Simulation summary

SnPtS4 (P2/m, monoclinic), atomically thin sheet, layer count 3 by PBE+D3(BJ) → calculated lowest direct bandgap 1.297 eV
m-lithium zirconate(010) surface, 4.5 Å thick by BLYP → E_vac − E_VBM 4.29 eV
TiTaNbC3(010) surface (Imm2, orthorhombic), 6.6 Å thick by r²SCAN → WF 3.48 eV
HgZnS2 (Cm, monoclinic), substitutional Se impurity at the S site (site 3 of 6), 1 out of 18 by PBE0@PBE → calculated largest spacing between adjacent energy levels near the Fermi level 2.297 eV, calculated ε(lowest unoccupied) − ε(highest occupied) 2.297 eV